Si(001)-2x1:Cl, reaction PH3(g) + Cl* → PH2* + HCl(g) (exchange with a surface group; the two bonds swap partners) at a surface Ge atom next to Si, 2.36 nm² cell | RPBE//r2SCAN+rVV10 (remark: not checked against measurements; includes a rearrangement after desorption) | energy cost of desorbing the gaseous product from the surface: -1.05 eV